{"formula": "bare amorphous Al2O3", "case": "top Al atom (originally bonded to 3 O) carrying 1 acnac (the surface has 1 H on its O atoms; acnac = 4-iminopent-2-en-2-olate), 1.11 nm² cell", "xc": "r2SCAN+rVV10", "remark": "one patch of a glass that a learned potential made", "displacement of the Al atom toward the vacuum [angstrom]": -1.03, "no. of Al-surface bonds left": 4}
{"formula": "pristine Co(0001)", "case": "band of the C-C stretch of CH bonded to two C (the 2nd highest in wavenumber of 4 such; one mode per cell) at the reacting site after the step aniline → NHPh* + H* (aniline dissociates at a bond to H), cell area 0.8 nm²", "xc": "rev-vdW-DF2", "remark": "the product may have lower forms", "avg. bond length (stretching bonds) [angstrom]": 1.440}
{"formula": "initially adsorbate-free W(110) slab with O added at an areal density of 4.7 nm⁻²", "case": "recoil ejection of WO from the surface, outward normal recoil on the WO moiety as a whole, bridging ligands shared with neighbours included, surface coordination 10 W-W/1 W-O/2 O-W, W 1.15 Å down from the highest atom, 0.85 nm² surface cell, 0 K, 16.07 eV, one trajectory, ejecta defined as the kicked atoms with ligands still bound, less any that have separated", "xc": "r2SCAN molecular dynamics", "perpendicular kinetic energy of the ejecting fragment, t = 133.54 fs [eV]": 2.74, "perpendicular kinetic energy of the ejecting fragment, t = 166.64 fs [eV]": 1.53, "perpendicular kinetic energy of the ejecting fragment, t = 207.06 fs [eV]": 1.25}
{"formula": "β-Si3N4(10-10) with 4.5 NH2 and 4.5 NH per nm²", "case": "etch step (*N)SiF3 + HF(g) → *NH + SiF4(g) (HF breaking the last Si-N back bond; once the site has reacted with 2 HF; the site also has a dative bond to *NH2), 1.32 nm² cell", "xc": "transition-state theory on HSE06-D3(BJ)//r2SCAN+rVV10 with a CCSD(T) cluster correction", "remark": "r2SCAN+rVV10 missed its lab check on barriers", "log10(r/s⁻¹) for barrier crossing per vacant site from the gas at 1 Torr and 250 °C": -2.9, "log10(r/s⁻¹) for barrier crossing per vacant site from the gas at 1 Torr and 600 °C": -0.9, "log10 of the elementary-step rate constant in s⁻¹ from the adsorbed state at T = 25 °C": -8.5, "log10 of the elementary-step rate constant in s⁻¹ from the adsorbed state at T = 250 °C": 0.5, "log10 of the elementary-step rate constant in s⁻¹ from the adsorbed state at T = 600 °C": 5.3}
{"formula": "zinc-blende ZnS", "case": "W at an interstitial site (Wᵢ)", "xc": "hybrid DFT (HSE06)", "remark": "a lower state may be missing; spin-orbit coupling matters here, and is left out; less sure for a partly filled d or f shell; the host's gap may be too narrow; this method missed its lab check", "(2+/3+) level relative to the valence band maximum [eV]": 1.06, "(2+/3+) level's depth below the conduction band minimum [eV]": 2.32, "(+/2+) level relative to the valence band maximum [eV]": 1.89, "(+/2+) level's depth below the conduction band minimum [eV]": 1.48, "(0/+) level relative to the valence band maximum [eV]": 2.74, "(0/+) level's depth below the conduction band minimum [eV]": 0.64}
{"formula": "SiH₂I/NiSi(111) adsorption system (Ni/Si-terminated, 8.6 CO/nm² preadsorbed)", "case": "surface cell area 1.16 nm²", "xc": "RPBE//rev-vdW-DF2", "remark": "the same calculation in rev-vdW-DF2 missed its lab check on clean surfaces; the surface itself rearranges; the layer rearranges into a higher form than its reference, and a lower one may exist", "ΔE_form with SiH₄, HI and H₂ gases as the energy reference [eV]": -0.11, "adsorption energy relative to that on the clean surface (positive = destabilized) [eV]": 1.05}
{"formula": "the intermediate in the aqueous cleavage of the Si-N bond of Si(OH)3-N(CH3)SiH3 (a cluster model of SiCN) by water", "case": "3 further explicit waters, in pure water, associative path; at this point: adduct", "xc": "B3LYP-D4/C-PCM", "Si(central)–N(leaving) bond length [angstrom]": 1.983}
{"formula": "La₂O₃(0001) (hexagonal, hydroxylated, 10.0 OH/nm²)", "case": "surface O atom (bonded to H and La, and to Hf of the adsorbate; donating an H bond to O; 0.2 Å above the adsorbate-free surface's top heavy atom) beside the adsorbed product of the step O-Hf(C5H5)(NMe2)2* + H2O → O-Hf(C5H5)(NMe2)(OH)* + HNMe2 (earlier: HfCp(NMe2)3 binds at O-H and loses NMe2 as HNMe2), θ = 0.83 nm⁻²", "xc": "HSE06 ΔSCF on r2SCAN+rVV10 geometries", "remark": "its lab check passed, but had no case like this; one of several forms of this termination; the surface is metastable, as it has a lower form; the product may have lower forms; a little less sure, as it converged slowly", "EB(O 1s) (adsorbate-free surface E_vac = 0, calibrated to one experimental line) [eV]": 534.42}
{"formula": "zinc-blende AlAs", "sg": "F-43m", "case": "Be on Al's site next to O on As's site, charge 0, C3v symmetry, local vibrational mode: the highest of 7, 2-fold degenerate", "xc": "DFT (r2SCAN)", "fraction of the mode's kinetic energy localized on the defect's Be atom": 0.92, "highest single-atom kinetic energy fraction of the mode among 3 As neighbors at 2.22 Å from the defect Be atom": 0.02, "mode kinetic energy fraction on As at 2.22 Å from the defect Be atom (2nd highest value among 3 such neighbors)": 0.02, "kinetic energy distribution (KED) fraction for the 3rd most contributing of 3 As atoms located 2.22 Å from the defect Be": 0.02}
{"formula": "Mo(110), with half a layer of O in threefold hollows (2×1)", "case": "F atom (bonded to C) of intact adsorbed CF2, coverage 0.89 per nm²", "xc": "RPBE ΔSCF on r2SCAN+rVV10 geometries", "remark": "not checked against measurements", "F 1s BE shift (after adding the work function of the surface without adsorbates, reference: F attached to C in CF₂ vapor) [eV]": -4.77}
{"formula": "indium gallium oxide (amorphous, 2 In per 1 Ga)", "case": "Ga atom (with a share of the trapped electrons; neighbours O at 1.87, 1.91 and 1.93 Å; nearest metal In at 2.93 Å; 1.49 Å from the defect) at an O vacancy (charge 0; the missing O was bonded to 1 In and 2 Ga; nearest metals Ga at 1.5 Å, In at 2.1 Å, Ga at 2.1 Å, In at 3.0 Å and In at 3.5 Å)", "xc": "HSE06 on r2SCAN geometries", "remark": "such values missed their lab check; a learned potential made the glass", "C_Q(⁷¹Ga) [MHz]": 20.1, "η (EFG)": 0.67}
{"formula": "insertion channel of the gas-phase SiF₂ + MoOCl₃ reaction leading to MoO(SiClF₂)Cl₂", "xc": "CCSD(T)//ωB97X-D3(BJ)", "remark": "the same calculation in ωB97M-V missed its lab check on transition metals' reaction enthalpies", "ΔrH(298 K) [kJ/mol]": -167.2}
{"formula": "gas-phase ligand-exchange reaction WO(CH₃)₂F₂ + Al(CH₃)₃ → WO(CH₃)₃F + Al(CH₃)₂F", "xc": "transition-state theory with Eckart tunneling on PW6B95-D3(BJ)//ωB97X-D3(BJ)", "remark": "not checked against measurements; in ωB97M-V at 300 °C it's limited by collisions, so only an upper bound; overstated, as the saddle lies below the reactants", "log10 of the high-pressure-limit rate constant (cm³ molecule⁻¹ s⁻¹) at 100 °C": -9.5, "log10 of the high-pressure-limit rate constant (cm³ molecule⁻¹ s⁻¹) at 200 °C": -9.5, "log10 of the high-pressure-limit rate constant (cm³ molecule⁻¹ s⁻¹) at 300 °C": -9.6, "log10 of the high-pressure-limit rate constant (cm³ molecule⁻¹ s⁻¹) at 400 °C": -10.1}
{"formula": "the reaction Si3H8* → SiH3SiH2SiH2* + H* on Si-terminated C54-TiSi2(111) precovered with 5.9 I per nm²", "case": "1.36 nm² cell", "xc": "harmonic transition-state theory on r2SCAN+rVV10//rev-vdW-DF2", "remark": "the same calculation in rev-vdW-DF2 missed its lab check on clean surfaces' barriers; the surface itself rearranges; an adsorbed state may be short-lived; the layer has a lower arrangement that the search missed; the layer rearranges into a higher form than its reference, and a lower one may exist", "log10 kb (s⁻¹ per site, unit coverages) at 300 °C": 4.7}
{"formula": "gaseous OCH3", "case": "name: methoxy radical", "xc": "binary-encounter-Bethe (BEB) theory on G0W0 levels//ωB97X-D3(BJ)", "remark": "this method missed its lab check", "σ_max (total electron-impact ionization) [Å²]": 4.60}
{"formula": "formation of Co(PF₃)₄* and H* from CoH(PF₃)₄* on the Co/Si-terminated CoSi(100) slab with Cl preadsorbed at an areal density of 6.4 nm⁻²", "case": "surface cell area 1.56 nm²", "xc": "harmonic transition-state theory on RPBE//rev-vdW-DF2", "remark": "may be too fast, as any rise to the separated fragments isn't counted; the reactant is unbound in this method, so this means little", "log10 of the forward rate constant in s⁻¹ at 200 °C": -11.3, "log10 of the forward rate constant in s⁻¹ at 300 °C": -7.4, "log10 of the forward rate constant in s⁻¹ at 400 °C": -4.6}